Computed values

Compound, Functional, Remark, Formation energy with PH₃(g) and H₂(g) as reference states [eV]
atomic P adsorbed on Al-terminated Ni2Al3(10-11), rev-vdW-DF2, this method missed its lab check, -2.06